| Formula | Symmetry | Case | Method | Average volume per atom [Å³ per atom] |
|---|---|---|---|---|
| Pd3Ni3Ag2AuSn6 | R3, rhombohedral | (10-10) biaxial strain, ε = +1% | HSEsol | 18 |